Calculated properties

Q: What does PBEsol give for wz-AlN:Mg,Ta with 25% Mg and 12.5% Ta as percentages of all cation sites ((0001) layer biaxially strained by -3%, one Al$_{30}$Mg$_{12}$Ta$_{6}$N$_{48}$ quasirandom cell, no configurational averaging) (remark: not checked against measurements)?
A: The piezoelectrically stiffened longitudinal sound velocity along the c axis is 8.25 km/s.

Task: estimate the PBEsol result for wz-AlN:Ca,V with 16.7% Ca and 8.33% V as percentages of all cation sites (σ = 0, single SQS configuration, Al$_{36}$Ca$_{8}$V$_{4}$N$_{48}$).
Answer: piezoelectrically stiffened longitudinal sound velocity along the c axis 8.94 km/s